DFT results

With HSE, we obtain for diffusion of the interstitial H along the Σ13 (510)[001] symmetric tilt grain boundary in diamond-cubic Si (charge state of the defect: 0) (remark: not checked against measurements) an E(segregated defect) − E(same defect in bulk Si) of -0.77 eV.